Simulation summary

Y4RhPd15 in P4/mmm
functional: r²SCAN
V/N: 17 Å³/atom

CsAlGeO4 in Pna21
functional: r²SCAN
calculated band gap: 4.7 eV

Mg(OH)F in R-3m
functional: r2SCAN+rVV10
ΔE_f: -2.6 eV/atom

spinel MgGa2O4 in Fd-3m
functional: HSE06
calculated E_g (direct): 5.15 eV
calculated E_gap with SO coupling: 5.14 eV
ρ_calc: 5.22 g/cm³
formation energy with respect to competing phases: 17 meV per atom
experiment: density 5.298 g/cm³ (spinel, X-ray density)